Simulation summary

| crystal | case | theory | remark | log10 of the equilibrium fractional coverage by the intact molecule, ignoring reactions (250 °C) |
|---|---|---|---|---|
| amorphous SiO2 with 4.1 OH per nm², carrying the product of O-H* + MoOCl4 → O-MoOCl3* + HCl | H2 adsorbed, 1.45 nm² cell, gas at 10 Pa | transition-state theory on optB88-vdW//r2SCAN+rVV10 | not checked against measurements; one patch of a glass that a learned potential made; the slab has a lower form | -6.7 |